| crystal | system | theory | H-As internuclear distance across the new bond in the optimized product structure [Å] | Si-Ga internuclear distance across the new bond in the optimized product structure [Å] |
|---|---|---|---|---|
| otherwise clean GaAs(001)-β2(2×4) surface | reaction SiH3* → SiH2* + H* (decomposition of an adsorbed fragment; the group's H moves to a surface As atom that is three or more bonds from its site, and its Si atom bonds to a surface Ga atom that is two bonds from its site) at a threefold atom at the trench's edge and the dimer atom that it bears (Ga-SiH3 and As-H), surface cell area 2.55 nm² | r2SCAN+rVV10 | 1.51 | 2.49 |